At the TASK level, Zn4SeTe3 (R3m) shows a directional harmonic mean hole mass ⟨1/mh*⟩⁻¹ of 0.289 m0.
According to mBEEF, BaCa3SbTe2Cl (Immm, no. 71) has a directional harmonic mean hole mass ⟨1/mh*⟩⁻¹ of 0.397 m0.
According to r2SCAN meta-GGA, Mg2AlGa3O8 (R-3m, no. 166) has a directional harmonic mean hole mass ⟨1/mh*⟩⁻¹ of 1.433 m0, a largest normal-mode wavenumber at the simulation cell's Brillouin-zone center of 717.7 1/cm and a mixing energy relative to MgAl2O4 and MgGa2O4 in the Fd-3m structure of 5.443 meV per atom.
According to r2SCAN+D4, CsBaCO3F (P-6m2, no. 187) (remark: doubtful) has a directional harmonic mean hole mass ⟨1/mh*⟩⁻¹ of 4.977 m0.
At the HSE06 hybrid DFT level, Gd3RbTl2S6 (C2/m, no. 12) shows a directional harmonic mean hole mass ⟨1/mh*⟩⁻¹ of 0.475 m0, an arithmetic mean of the Voigt and Reuss shear moduli of 26.75 GPa, a VRH Young's modulus of 67.02 GPa, a largest normal-mode wavenumber at the simulation cell's Brillouin-zone center of 264.5 1/cm, a largest atomic spin magnetic moment of 7.018 μB and a mixing energy relative to GdTlS2 and GdRbS2 in the R-3m structure of -2.157 meV per atom.
At the r2SCAN meta-GGA level, CuAgCdSiTe4 (I-4) shows a directional harmonic mean hole mass ⟨1/mh*⟩⁻¹ of 0.206 m0.
At the r2SCAN meta-GGA level, Li2ZrSe3 (C2/m, no. 12) shows a directional harmonic mean hole mass ⟨1/mh*⟩⁻¹ of 0.434 m0 and a largest normal-mode wavenumber at the simulation cell's Brillouin-zone center of 300.9 1/cm.
At the DFT (PBEsol) level, Sc2Si2Se7 (C2/m) (remark: doubtful: the gap is so narrow that the bands may be inverted) shows a directional harmonic mean hole mass ⟨1/mh*⟩⁻¹ of 0.390 m0.
According to GLLB-SC, MgGePAs (I212121) has a directional harmonic mean hole mass ⟨1/mh*⟩⁻¹ of 0.289 m0.
At the r2SCAN+D3(BJ)-ATM level, MgZn2Se3 (Imm2, no. 44) shows a directional harmonic mean hole mass ⟨1/mh*⟩⁻¹ of 0.368 m0.
According to DFT (PBEsol), SrCaGaSbO6 (I-4) (remark: doubtful) has a directional harmonic mean hole mass ⟨1/mh*⟩⁻¹ of 1.470 m0.
According to HSE06+D3(BJ), Zn2BrCl3 (Fmm2, no. 42) (remark: doubtful) has a directional harmonic mean hole mass ⟨1/mh*⟩⁻¹ of 2.241 m0.